Relaxed structures from a DFT study of randomly placed Hf atoms on Rh sites in Rh (Fm-3m); 12.0 per 100 lattice sites

They can include metastable forms, forms that only their symmetry keeps from distorting, and reference structures, such as a clean host or a free molecule. Many lattices were held, and may come from another functional. Learned potentials proposed many of the starting structures, and made any amorphous part.

A periodic cell (25 Hf and 183 Rh atoms), relaxed in PBEsol with the lattice free:
208
Lattice="3.8389 -9.6177 9.5934 3.8359 -7.6965 -11.5131 13.4249 5.7685 0.0024" pbc="T T T"
Rh 5.705 -7.64 -9.617
Hf 7.773 -5.866 -9.576
Rh 11.483 -5.796 -9.57
Rh 17.173 -3.865 -9.62
Rh 9.59 -3.801 -9.617
Rh 15.275 -1.951 -9.596
Rh 13.403 -3.844 -9.549
Hf 5.743 -9.681 -7.959
Rh 9.574 -9.636 -7.653
Rh 3.778 -7.703 -7.695
Rh 11.512 -7.714 -7.675
Rh 5.754 -5.786 -7.667
Rh 17.237 -5.814 -7.672
Rh 15.342 -3.883 -7.651
Rh 13.452 -1.922 -7.67
Rh 15.325 0.035 -7.715
Rh 7.704 -7.781 -7.64
Rh 9.63 -5.812 -7.648
Rh 13.451 -5.798 -7.646
Hf 11.517 -3.953 -7.599
Rh 7.692 -3.856 -7.634
Rh 11.514 -9.594 -5.799
Hf 5.726 -7.813 -5.807
Rh 9.611 -7.73 -5.776
Rh 13.405 -7.697 -5.751
Rh 3.827 -5.808 -5.753
Rh 7.673 -5.78 -5.822
Rh 15.329 -5.832 -5.755
Hf 1.927 -3.857 -5.764
Rh 5.71 -3.86 -5.811
Rh 13.513 -3.885 -5.76
Rh 17.186 -3.874 -5.799
Rh 11.573 -1.952 -5.752
Rh 15.359 -1.877 -5.76
Rh 13.439 -0.02 -5.794
Hf 5.761 -11.6 -5.665
Rh 9.589 -11.551 -5.749
Rh 7.706 -9.669 -5.741
Rh 17.21 -7.699 -5.744
Rh 11.516 -5.841 -5.726
Rh 9.628 -3.831 -5.734
Rh 7.628 -1.928 -5.725
Rh 7.669 0.018 -3.955
Rh 11.506 -11.49 -3.89
Rh 9.641 -9.605 -3.865
Rh 13.412 -9.615 -3.851
Rh 7.743 -7.688 -3.905
Rh 15.305 -7.691 -3.894
Rh 9.586 -5.812 -3.897
Rh 13.405 -5.786 -3.854
Rh 11.549 -3.852 -3.886
Rh 7.628 -3.829 -3.881
Rh 13.453 -1.953 -3.883
Rh 5.709 -1.91 -3.874
Rh 11.629 -0.03 -3.859
Rh 9.622 -13.431 -3.809
Rh 7.734 -11.564 -3.836
Rh 15.311 -11.462 -3.837
Rh 5.694 -9.614 -3.806
Rh 17.213 -9.559 -3.832
Rh 3.808 -7.704 -3.802
Rh 11.518 -7.72 -3.797
Rh 19.176 -7.696 -3.825
Hf 5.782 -5.763 -3.85
Rh 17.237 -5.792 -3.846
Rh 15.337 -3.859 -3.811
Rh 3.857 -3.827 -3.833
Rh 9.611 -1.975 -3.81
Rh 15.337 -0.035 -3.817
Rh 13.47 1.922 -3.827
Hf 15.36 -13.565 -2.035
Rh 17.187 -11.518 -1.973
Hf 9.643 -4.017 -2.004
Hf 7.558 -1.753 -2.025
Hf 9.754 0.195 -2.023
Rh 9.557 -15.327 -1.905
Rh 11.5 -13.476 -1.903
Rh 7.678 -13.377 -1.932
Rh 5.718 -11.562 -1.912
Rh 9.68 -11.495 -1.945
Rh 13.378 -11.49 -1.92
Hf 7.683 -9.608 -1.934
Rh 11.463 -9.597 -1.907
Hf 19.178 -9.627 -1.91
Rh 15.337 -9.524 -1.927
Rh 5.745 -7.675 -1.916
Rh 9.631 -7.689 -1.898
Rh 13.427 -7.738 -1.924
Rh 17.238 -7.678 -1.9
Rh 3.76 -5.753 -1.938
Rh 7.654 -5.842 -1.875
Rh 11.577 -5.789 -1.92
Hf 15.323 -5.773 -1.908
Rh 1.917 -3.872 -1.914
Rh 13.4 -3.871 -1.92
Rh 17.278 -3.844 -1.937
Rh 15.285 -2.009 -1.893
Rh 3.786 -1.94 -1.918
Rh 11.501 -1.915 -1.894
Rh 5.625 -0.016 -1.863
Rh 13.47 -0.01 -1.902
Rh 11.605 1.94 -1.935
Rh 13.497 3.851 -1.899
Hf 5.642 -3.86 -1.765
Rh 5.711 1.913 -0.059
Rh 7.677 -15.417 0.022
Hf 9.519 -13.347 0.029
Rh 7.642 -11.514 0.016
Rh 11.561 -11.514 -0.007
Hf 15.337 -11.344 -0.006
Rh 5.712 -9.62 0.035
Rh 9.578 -9.625 0.014
Rh 13.393 -9.554 0.04
Rh 17.298 -9.56 0.021
Hf 3.823 -7.694 0.017
Rh 7.655 -7.684 0.024
Rh 11.489 -7.662 0.025
Rh 15.31 -7.71 0.012
Rh 19.228 -7.644 0.021
Rh 5.78 -5.813 0.047
Rh 13.407 -5.806 0.014
Rh 17.275 -5.76 0.024
Rh 11.56 -3.877 0.027
Rh 7.737 -3.831 -0.005
Rh 5.792 -1.962 0.02
Rh 1.928 -1.947 0.024
Rh 13.424 -1.946 0.004
Rh 15.303 -0.066 -0.012
Rh 0.062 0.009 -0.005
Rh 3.808 -0.039 0.018
Rh 7.692 -0.044 0.011
Rh 11.591 0.003 0.034
Rh 13.456 1.929 0.018
Hf 11.462 3.856 0.003
Rh 9.612 -5.788 0.058
Rh 3.767 -3.883 0.054
Rh 15.297 -3.86 0.062
Rh 9.612 1.831 0.097
Hf 9.692 -1.92 0.215
Rh 7.653 -13.472 1.941
Rh 13.372 -11.572 1.912
Rh 5.77 -11.483 1.942
Rh 9.603 -11.506 1.912
Rh 7.698 -9.603 1.888
Rh 11.509 -9.601 1.916
Rh 5.741 -7.72 1.932
Rh 9.579 -7.702 1.948
Rh 13.447 -7.68 1.908
Rh 17.266 -7.672 1.879
Rh 7.659 -5.767 1.932
Rh 15.369 -5.78 1.887
Rh 3.832 -5.74 1.925
Rh 1.886 -3.926 1.919
Rh 5.763 -3.86 1.908
Rh 9.597 -3.87 1.946
Rh 13.414 -3.865 1.94
Rh 17.251 -3.861 1.946
Rh 7.667 -1.963 1.945
Rh 3.888 -1.929 1.907
Rh 15.325 -1.916 1.946
Rh 5.784 -0.028 1.932
Rh 13.451 0.003 1.938
Rh 11.514 1.871 1.943
Rh 15.371 -9.594 1.978
Rh 11.48 -5.759 1.959
Rh 11.59 -1.917 1.959
Rh 9.596 0.017 1.974
Rh 7.652 -11.51 3.806
Rh 5.759 -9.632 3.8
Rh 9.591 -9.579 3.785
Hf 13.457 -9.647 3.83
Rh 3.859 -7.651 3.806
Rh 7.653 -7.692 3.815
Rh 11.478 -7.627 3.768
Rh 15.396 -7.644 3.85
Rh 5.788 -5.79 3.811
Rh 17.254 -5.773 3.828
Rh 13.447 -5.734 3.8
Rh 7.665 -3.866 3.814
Rh 11.517 -3.85 3.838
Rh 15.339 -3.809 3.759
Rh 9.578 -1.94 3.827
Rh 15.352 0.005 3.832
Rh 9.585 -5.779 3.871
Rh 3.87 -3.845 3.855
Rh 13.44 -1.9 3.884
Rh 11.505 -0.08 3.863
Rh 5.812 -7.692 5.738
Rh 13.451 -7.662 5.674
Rh 3.928 -5.775 5.731
Rh 15.39 -5.822 5.735
Rh 7.659 -5.701 5.731
Rh 9.563 -3.836 5.737
Hf 17.258 -3.817 5.748
Rh 11.452 -1.957 5.713
Rh 5.744 -11.543 5.771
Rh 7.589 -9.658 5.758
Hf 9.418 -7.817 5.751
Hf 11.496 -5.769 5.822
Hf 13.59 -3.722 5.786
Rh 15.388 -1.803 5.77
Rh 13.477 -5.821 7.637
Rh 9.511 -5.727 7.644
Rh 5.741 -9.589 7.708
Rh 11.449 -7.807 7.668
Rh 7.607 -7.654 7.729
Rh 3.89 -7.634 7.67
Rh 15.409 -3.83 7.678

A periodic cell (25 Hf and 183 Rh atoms), relaxed in PBEsol with the lattice free:
208
Lattice="3.8469 -7.6811 -11.5068 -11.5313 3.8448 -7.6708 7.6802 11.5137 -3.8347" pbc="T T T"
Rh -1.934 3.859 -21.103
Rh -0.011 5.783 -21.129
Rh -5.745 -1.872 -19.202
Rh -3.828 0.015 -19.172
Rh -1.992 1.917 -19.239
Rh -3.829 3.848 -19.216
Rh -0.02 3.861 -19.19
Rh -1.897 5.719 -19.163
Rh 1.895 5.766 -19.198
Rh 0.008 7.684 -19.165
Hf -0.17 1.923 -17.396
Rh -3.912 -1.884 -17.291
Rh -5.734 0.016 -17.266
Rh -1.968 -0.034 -17.261
Rh 3.854 1.966 -17.266
Rh 5.756 3.893 -17.252
Rh 0.017 5.75 -17.292
Hf 3.819 5.741 -17.274
Rh -1.919 7.67 -17.302
Rh -0.001 9.604 -17.257
Rh -5.783 -3.827 -17.209
Rh -7.67 -1.928 -17.242
Rh -3.818 1.918 -17.232
Rh 1.84 3.735 -17.25
Rh -1.977 3.862 -17.25
Rh -3.867 5.797 -17.239
Rh 1.921 7.684 -17.236
Rh -1.967 -5.733 -15.364
Rh -3.845 -3.81 -15.352
Rh -1.979 -1.909 -15.362
Rh 1.907 -1.947 -15.379
Rh -7.643 0.016 -15.376
Rh -0.001 0.051 -15.424
Rh -1.994 1.922 -15.364
Rh 5.777 1.919 -15.382
Rh 7.683 3.847 -15.366
Rh 1.913 5.769 -15.388
Rh 0.008 7.635 -15.357
Rh 3.861 7.743 -15.359
Rh 1.903 9.59 -15.365
Rh -0.03 -3.832 -15.303
Rh -5.767 -1.915 -15.341
Rh -3.857 -0.029 -15.325
Rh 3.958 0.031 -15.345
Rh -5.738 1.903 -15.337
Rh -3.853 3.846 -15.333
Rh 3.892 3.857 -15.32
Rh -5.707 5.762 -15.317
Rh -1.994 5.821 -15.343
Rh 5.803 5.797 -15.312
Rh -3.845 7.742 -15.314
Rh -1.881 9.547 -15.343
Hf -0.127 4.029 -15.235
Hf 2.064 1.938 -15.146
Rh -3.846 -1.941 -13.458
Rh -0.079 1.877 -13.497
Rh 3.878 5.749 -13.51
Rh -3.877 5.811 -13.473
Rh 5.746 7.721 -13.452
Rh -0.048 9.596 -13.451
Rh -0.04 -5.75 -13.412
Rh 1.904 -3.899 -13.432
Rh -1.927 -3.833 -13.441
Hf -0.002 -1.897 -13.445
Hf 3.843 -1.936 -13.427
Rh 1.945 -0.051 -13.434
Rh -9.493 0.007 -13.428
Rh -5.775 -0.011 -13.45
Rh -1.982 0.011 -13.437
Rh -7.665 1.907 -13.432
Rh -3.919 1.918 -13.427
Rh 4.02 1.872 -13.397
Rh 7.669 1.909 -13.42
Rh -5.741 3.847 -13.427
Rh -2.025 3.805 -13.396
Rh 5.83 3.812 -13.441
Rh 1.952 3.961 -13.441
Rh 7.67 5.811 -13.414
Rh -5.759 7.719 -13.417
Rh -1.925 7.693 -13.43
Hf 1.908 7.662 -13.379
Rh -3.824 9.578 -13.397
Rh 3.787 9.591 -13.42
Rh -1.927 11.525 -13.404
Rh 5.779 -0.047 -13.347
Hf 9.52 3.846 -13.347
Rh -0.082 5.805 -13.329
Hf 2.02 1.918 -11.665
Rh -1.986 1.905 -11.563
Rh -0.036 3.793 -11.596
Rh -2.018 5.783 -11.552
Rh 1.925 -5.718 -11.481
Rh 3.853 -3.869 -11.527
Rh -0.023 -3.813 -11.478
Rh -1.965 -1.905 -11.519
Rh 5.824 -1.94 -11.459
Rh -7.677 -0.043 -11.483
Rh -3.87 -0.039 -11.546
Rh -0.032 0.009 -11.537
Rh -9.559 1.95 -11.509
Rh -5.771 1.878 -11.529
Rh -7.615 3.838 -11.547
Rh 3.873 3.836 -11.516
Rh 7.686 3.792 -11.476
Rh -3.888 3.851 -11.524
Hf 5.669 5.687 -11.496
Rh -5.775 5.771 -11.521
Rh 9.637 5.764 -11.469
Rh -3.865 7.669 -11.474
Rh 3.89 7.741 -11.537
Rh -0.087 7.751 -11.465
Hf 7.777 7.779 -11.46
Rh -1.949 9.625 -11.489
Rh 1.855 9.663 -11.54
Rh -3.855 11.528 -11.482
Rh 0.011 11.496 -11.491
Rh -1.903 13.34 -11.466
Rh 1.938 -1.947 -11.446
Rh 3.909 -0.014 -11.441
Rh 5.809 1.918 -11.442
Rh 1.976 5.714 -11.443
Rh -5.738 9.593 -11.448
Hf -0.098 5.714 -9.723
Rh 1.963 -3.85 -9.605
Rh 3.918 -1.952 -9.605
Rh 0.004 -1.896 -9.604
Rh -1.954 -0.073 -9.592
Rh -5.794 -0.014 -9.633
Rh 1.91 -0.042 -9.649
Rh 5.823 -0.002 -9.59
Hf -0.123 1.849 -9.615
Rh -7.674 1.896 -9.635
Hf -3.845 1.901 -9.586
Rh 3.868 1.923 -9.567
Rh -9.538 3.793 -9.634
Rh -5.775 3.871 -9.631
Rh -1.979 3.856 -9.639
Rh 7.713 5.678 -9.616
Rh -7.636 5.788 -9.584
Rh -3.878 5.766 -9.632
Rh -5.78 7.651 -9.577
Rh -1.979 7.712 -9.56
Rh 5.722 7.671 -9.553
Hf 2.046 7.76 -9.608
Rh -3.866 9.633 -9.563
Rh -0.037 9.578 -9.609
Rh 3.831 9.669 -9.607
Rh -1.904 11.526 -9.558
Rh 1.877 11.513 -9.56
Rh 1.937 3.8 -9.541
Rh 5.758 3.79 -9.534
Rh 3.853 5.707 -9.515
Rh -0.027 13.426 -9.529
Hf -11.401 3.823 -7.785
Hf 7.829 7.596 -7.799
Rh 1.998 -1.934 -7.7
Rh -3.869 -0.055 -7.687
Rh 0.043 -0.003 -7.693
Hf 3.864 -0.001 -7.68
Rh -5.817 1.851 -7.686
Rh -1.916 1.929 -7.684
Hf -7.714 3.823 -7.663
Rh 3.817 3.784 -7.666
Rh -3.888 3.88 -7.689
Rh -1.997 5.706 -7.728
Rh 1.912 5.746 -7.671
Rh 5.772 5.738 -7.661
Rh -3.868 7.677 -7.698
Rh 0.063 7.667 -7.72
Rh -1.926 9.578 -7.669
Rh 1.951 9.633 -7.66
Hf 5.673 9.757 -7.728
Rh -0.022 11.464 -7.666
Rh -1.933 -1.892 -7.648
Rh 1.941 1.923 -7.637
Rh -5.758 5.767 -7.647
Rh 3.883 7.69 -7.608
Rh 3.771 11.568 -7.644
Hf 0.01 3.851 -7.428
Hf -1.815 7.521 -5.853
Rh -1.872 0.034 -5.812
Hf -3.869 1.938 -5.779
Rh 3.863 5.706 -5.752
Rh 1.955 7.686 -5.779
Rh 7.688 9.505 -5.813
Rh 0.051 -1.871 -5.731
Rh 1.929 -0.036 -5.74
Rh -0.013 1.839 -5.746
Rh 3.926 1.941 -5.726
Rh 2.01 3.791 -5.689
Rh -5.82 3.863 -5.748
Rh -1.979 3.899 -5.716
Rh -3.923 5.771 -5.725
Rh 0.121 5.776 -5.695
Rh 3.817 9.605 -5.696
Rh 5.71 11.553 -5.711
Hf 5.687 7.61 -5.585
Rh -0.021 3.841 -3.891
Rh -0.02 -0.009 -3.758
Rh -1.906 1.9 -3.821
Hf 1.938 1.904 -3.83
Rh 3.906 3.878 -3.79
Rh 1.975 5.711 -3.829
Rh 3.766 7.661 -3.798
Rh 5.747 9.63 -3.81
Rh 0.006 1.973 -1.899
Rh 1.962 3.837 -1.89
Rh 3.811 5.754 -1.938

A periodic cell (25 Hf and 183 Rh atoms), relaxed in PBEsol with the lattice free:
208
Lattice="0.0172 7.6721 11.5149 -0.0108 -11.524 7.687 15.3525 0.0205 0.0092" pbc="T T T"
Rh 3.894 -0.028 0.057
Rh 3.896 -1.912 1.887
Hf 7.628 -1.826 1.936
Hf 11.57 -1.798 1.917
Rh 15.317 -1.781 1.896
Rh 1.895 -0.011 1.906
Rh 5.82 0.029 1.937
Rh 9.606 0.053 1.921
Rh 13.406 0.058 1.949
Hf 0.068 -3.732 3.565
Rh 1.951 -5.7 3.816
Rh 5.786 -5.721 3.842
Rh 3.829 -3.845 3.799
Rh 1.973 -1.923 3.792
Rh 0.017 -0.024 3.839
Rh 3.891 -0.003 3.812
Rh 7.685 0.078 3.831
Rh 13.392 1.924 3.847
Rh 9.585 -5.788 3.924
Rh 7.692 -3.813 3.884
Rh 11.514 -3.792 3.868
Rh 5.735 -1.909 3.871
Rh 9.589 -1.893 3.871
Rh 13.441 -1.89 3.89
Rh 11.487 0.066 3.892
Rh 1.931 1.897 3.888
Rh 5.807 1.902 3.859
Rh 9.599 1.939 3.865
Rh 13.459 -3.868 5.701
Rh 1.99 -3.772 5.739
Rh 5.69 -3.827 5.73
Rh 9.618 -3.841 5.718
Rh 7.69 -1.859 5.704
Rh 11.537 -1.885 5.735
Rh 1.987 -0.031 5.706
Rh 13.416 0.074 5.741
Rh 3.891 1.948 5.732
Rh 15.314 1.912 5.722
Rh 1.857 -7.723 5.789
Rh 5.817 -7.66 5.798
Rh 9.595 -7.715 5.793
Rh 13.367 -7.693 5.766
Rh 7.654 -5.802 5.768
Rh 11.512 -5.794 5.805
Hf 0.129 -5.67 5.81
Rh 3.823 -5.748 5.768
Rh 3.853 -1.875 5.79
Rh 5.774 0.01 5.767
Rh 9.588 0.042 5.751
Rh 7.692 1.92 5.81
Rh 11.473 1.984 5.797
Rh 1.894 3.787 5.751
Rh 5.83 3.836 5.753
Rh 13.428 3.843 5.782
Rh 9.603 3.852 5.797
Hf 15.339 -1.822 5.879
Hf 7.669 -3.734 7.542
Rh 3.837 -7.679 7.573
Rh 9.563 -5.792 7.631
Rh 13.432 -5.76 7.618
Rh 5.767 -1.883 7.614
Hf 1.918 1.804 7.59
Rh 13.446 2.005 7.647
Rh -0.001 -11.472 7.672
Rh 7.66 -11.481 7.67
Rh 13.352 -9.653 7.707
Rh 1.956 -9.624 7.689
Rh 5.762 -9.63 7.656
Rh 9.581 -9.593 7.688
Hf 15.229 -7.839 7.721
Rh 7.689 -7.682 7.712
Rh 11.526 -7.698 7.704
Rh 1.948 -5.758 7.744
Rh 5.77 -5.751 7.683
Rh 0.022 -3.87 7.733
Rh 3.9 -3.811 7.709
Rh 11.471 -3.784 7.656
Rh 13.4 -1.964 7.715
Rh 1.971 -1.866 7.653
Rh 9.582 -1.899 7.663
Rh 3.895 0.05 7.659
Rh 7.704 -0.021 7.678
Hf 11.518 0.029 7.689
Rh 15.295 0.052 7.745
Rh 5.793 1.904 7.682
Rh 9.571 1.967 7.677
Rh 0.044 3.821 7.682
Rh 7.639 3.837 7.683
Hf 3.971 3.941 7.685
Rh 11.509 3.854 7.694
Rh 3.832 -9.698 9.622
Rh 0.045 -9.602 9.626
Rh 7.642 -9.591 9.605
Rh 11.531 -9.591 9.634
Hf 2.108 -7.761 9.636
Hf 5.61 -7.775 9.604
Rh 9.575 -7.756 9.618
Hf 11.484 -5.755 9.599
Rh 15.331 -5.81 9.607
Rh 3.881 -5.636 9.633
Rh 1.889 -3.855 9.564
Rh 5.821 -3.844 9.619
Rh 9.593 -3.81 9.566
Rh 13.44 -3.839 9.577
Rh 11.489 -2.005 9.603
Rh 0.046 -1.893 9.574
Hf 3.865 -1.922 9.628
Rh 7.61 -1.882 9.613
Rh 5.804 0.042 9.59
Rh 9.557 0.012 9.582
Rh 13.381 0.005 9.59
Rh 3.853 1.911 9.597
Rh 7.693 1.93 9.576
Rh 11.513 1.94 9.594
Rh 5.808 3.826 9.611
Rh 9.582 3.844 9.614
Rh 1.951 3.88 9.569
Rh 13.398 3.865 9.601
Rh 0.019 5.716 9.578
Rh 3.892 5.794 9.608
Rh 7.682 5.761 9.609
Rh 11.495 5.765 9.619
Rh 13.417 -7.716 9.678
Hf 7.798 -5.761 9.695
Rh 1.911 0.012 9.654
Hf 15.258 1.968 9.751
Rh 9.553 1.899 11.445
Rh 3.913 3.866 11.43
Rh 7.702 -7.697 11.548
Rh 11.469 -7.687 11.531
Rh 15.306 -7.669 11.526
Rh 13.464 -5.779 11.544
Rh 15.333 -3.819 11.532
Hf 9.605 -1.917 11.532
Hf 13.387 -1.938 11.519
Rh 15.357 -0.052 11.517
Rh 3.898 0.022 11.549
Rh 7.655 0.037 11.537
Rh 11.498 0.061 11.456
Rh 5.767 1.945 11.539
Rh 2.032 1.992 11.475
Rh 7.716 3.843 11.531
Rh 11.462 3.85 11.522
Rh 1.945 5.767 11.538
Rh 5.789 5.759 11.497
Rh 9.597 5.772 11.484
Rh 13.45 5.814 11.473
Rh 3.85 -7.671 11.642
Rh 5.745 -5.777 11.552
Rh 9.589 -5.76 11.619
Rh 3.898 -3.818 11.574
Rh 7.637 -3.82 11.561
Rh 1.889 -2.008 11.555
Rh 5.818 -1.882 11.55
Rh 13.401 1.918 11.555
Rh 15.352 3.908 11.564
Hf 1.915 -5.639 11.669
Rh 11.508 -3.907 11.65
Hf 1.834 0.006 13.341
Rh 13.404 -3.891 13.441
Rh 3.86 -1.919 13.434
Rh 5.747 -0.029 13.442
Rh 13.458 -0.049 13.425
Rh 7.622 1.902 13.443
Rh 11.475 1.872 13.398
Rh 15.334 1.951 13.351
Rh 2.047 3.808 13.372
Rh 5.798 3.856 13.436
Rh 13.402 3.853 13.355
Rh 7.648 -5.753 13.464
Rh 11.53 -5.794 13.464
Rh 15.322 -5.751 13.487
Rh 3.89 -5.734 13.498
Rh 9.559 -3.881 13.467
Rh 1.936 -3.798 13.515
Rh 5.805 -3.824 13.465
Rh 15.321 -1.994 13.513
Rh 7.687 -1.894 13.497
Rh 11.485 -1.862 13.485
Rh 9.566 0.03 13.457
Rh 3.886 1.903 13.452
Hf 9.596 3.641 13.465
Rh 1.878 -5.79 15.322
Hf 13.26 1.828 15.273
Rh 9.563 -5.802 15.393
Rh 13.388 -5.79 15.426
Rh 5.845 -5.718 15.392
Rh 15.266 -3.872 15.354
Rh 3.87 -3.832 15.362
Rh 7.741 -3.837 15.385
Hf 11.505 -3.841 15.376
Rh 5.778 -1.96 15.376
Rh 1.95 -1.894 15.369
Rh 9.518 -1.937 15.36
Rh 13.457 -1.903 15.353
Rh 11.432 -0.077 15.363
Rh 7.645 0.002 15.361
Rh 15.359 0.011 15.427
Hf 3.935 0 15.475
Rh 15.304 -1.934 17.224
Hf 1.926 -3.859 17.261
Rh 5.77 -3.867 17.274
Rh 9.575 -3.835 17.298
Rh 13.449 -3.84 17.309
Rh 3.925 -1.986 17.318
Rh 7.681 -1.923 17.259
Rh 11.486 -1.928 17.264
Rh 11.464 -3.837 19.157
